Simulation summary

- uncovered (110) face of molybdenum, surface Mo atom (bonded to 10 Mo, and to S of the adsorbate; level with the adsorbate-free surface's top heavy atom; one of 2 alike) beside reacted BuSH (split into C4H9S (on Mo) and H (on Mo)), coverage 0.89 × 10¹⁴ cm⁻²: PBEsol ΔSCF on r2SCAN+rVV10 geometries (remark: its lab check passed, but had no case like this; other products may be lower) core-level Mo 3d5/2 binding energy (from the Fermi level, calibrated to one measured line) 227.70 eV, core-level Mo 3d5/2 binding-energy shift (relative to the substrate's own line) -0.19 eV